Computed values

Task: estimate the GGA-PBEsol result for a single Co adatom on Si(100)-(2×1), with one F on each dimer atom (including any reaction with the surface) (remark: the same calculation in r2SCAN+rVV10 missed its lab check; an atom lies within the surface; it reacts with the surface, and a lower structure may well be missing).
Answer: −E_ads, relative to the free atom (positive for stable adsorption) 5.26 eV

Task: estimate the RPBE result for a Nb adatom on Ru(0001) (prior to any reaction with the substrate) (remark: the same calculation in r2SCAN+rVV10 missed its lab check).
Answer: −E_ads, relative to the free atom (positive for stable adsorption) 6.39 eV

Q: What does GGA-PBEsol give for a single Ag adatom on α-cristobalite SiO2(101) with 4.9 single silanols per nm² (unreacted with the surface) (remark: the same calculation in r2SCAN+rVV10 missed its lab check)?
A: The −E_ads, relative to the free atom (positive for stable adsorption) is 0.23 eV.

Q: What does rev-vdW-DF2 give for a single Pd adatom on hydroxylated α-Al2O3(0001), with 15.3 bridging OH per nm² (prior to any reaction with the substrate) (remark: the same calculation in r2SCAN+rVV10 missed its lab check)?
A: The −E_ads, relative to the free atom (positive for stable adsorption) is 1.22 eV.

Q: What does r²SCAN+rVV10 give for a single Rh adatom on bare Si0.5Ge0.5(100), with buckled dimers (p(2×2)) (allowing chemical reaction with the surface) (remark: this method missed its lab check; an atom lies within the surface; it reacts with the surface, and a lower structure may well be missing)?
A: The −E_ads, relative to the free atom (positive for stable adsorption) is 5.28 eV.

Q: What does r²SCAN+rVV10 give for a Mo adatom on Ta(110) (prior to any reaction with the substrate) (remark: this method missed its lab check)?
A: The −E_ads, relative to the free atom (positive for stable adsorption) is 4.85 eV.

Task: estimate the GGA-PBEsol result for a single Sb adatom on bare Ti-terminated TiN(111) (prior to any reaction with the substrate) (remark: the same calculation in r2SCAN+rVV10 missed its lab check; the slab's magnetism may be an artefact).
Answer: −E_ads, relative to the free atom (positive for stable adsorption) 5.04 eV

Q: What does rev-vdW-DF2 give for the Ag monomer on monolayer MoS2 (prior to any reaction with the substrate) (remark: the same calculation in r2SCAN+rVV10 missed its lab check)?
A: The −E_ads, relative to the free atom (positive for stable adsorption) is 0.71 eV.

Task: estimate the GGA-PBEsol result for a single Al adatom on bare cubic TaN(100), distorted (unreacted with the surface) (remark: the same calculation in r2SCAN+rVV10 missed its lab check; a soft, vacancy-free slab, unlike the real crystal).
Answer: −E_ads, relative to the free atom (positive for stable adsorption) 3.36 eV

Q: What does r²SCAN+rVV10 give for a graphene-supported single Bi adatom (prior to any reaction with the substrate) (remark: this method missed its lab check)?
A: The −E_ads, relative to the free atom (positive for stable adsorption) is 0.18 eV.

Task: estimate the r²SCAN+rVV10 result for Ni (isolated adatom) on HfO2 (monoclinic, bare (-111) face) (prior to any reaction with the substrate) (remark: this method missed its lab check; rests on an intact structure that is metastable against reacting with the surface).
Answer: −E_ads, relative to the free atom (positive for stable adsorption) 2.17 eV

Task: estimate the RPBE result for a Co adatom on Rh(111) (prior to any reaction with the substrate) (remark: the same calculation in r2SCAN+rVV10 missed its lab check).
Answer: −E_ads, relative to the free atom (positive for stable adsorption) 3.19 eV